Q: What does ωB97M-V//ωB97X-D3(BJ) give for the gas-phase dissociation Zr(tBu)(OMe)3⁻ → Zr(OMe)3 + tBu⁻ (remark: not checked against measurements; the ion is at best metastable)?
A: The dissociation energy (T = 0 K) is 2.37 eV.

Q: What does ωB97M-V//ωB97X-D3(BJ) give for the gas-phase dissociation ScCp2(SH)⁻ → ScCp(SH) + Cp⁻ (remark: not checked against measurements)?
A: The dissociation energy (T = 0 K) is 3.13 eV.

Q: What does ωB97M-V//ωB97X-D3(BJ) give for the gas-phase dissociation CoCl2(thf)⁻ (in loosely held pieces) → CoCl(thf)⁻ (as loosely held pieces) + Cl (thf: tetrahydrofuran) (remark: not checked against measurements)?
A: The dissociation energy (T = 0 K) is 5.31 eV.

Q: What does ωB97M-V//ωB97X-D3(BJ) give for the gas-phase dissociation PMe2(NiPr2)⁺ → PMe2 + NiPr2⁺ (rearranged) (remark: not checked against measurements)?
A: The dissociation energy (T = 0 K) is 0.52 eV.

Task: estimate the ωB97M-V//ωB97X-D3(BJ) result for the gas-phase dissociation GeH3(hmds)⁺ → GeH2(hmds) + H⁺ (hmds: bis(trimethylsilyl)amido) (remark: not checked against measurements).
Answer: dissociation energy (T = 0 K) 8.83 eV

Q: What does ωB97M-V//ωB97X-D3(BJ) give for the gas-phase dissociation W(NtBu)(NMe2)2⁺ → W(NtBu)(NMe2) + NMe2⁺ (rearranged) (remark: not checked against measurements; a ground state's spin is unsure)?
A: The dissociation energy (T = 0 K) is 4.11 eV.

Task: estimate the ωB97M-V//ωB97X-D3(BJ) result for the gas-phase dissociation Co(CO)(NO)(thf)⁺ → Co(CO)(thf) + NO⁺ (thf: tetrahydrofuran) (remark: not checked against measurements; spin-contaminated).
Answer: dissociation energy (T = 0 K) 4.69 eV

Q: What does ωB97M-V//ωB97X-D3(BJ) give for the gas-phase dissociation SiCl2(NMe2)⁺ → SiCl2 + NMe2⁺ (rearranged) (remark: not checked against measurements)?
A: The dissociation energy (T = 0 K) is 1.31 eV.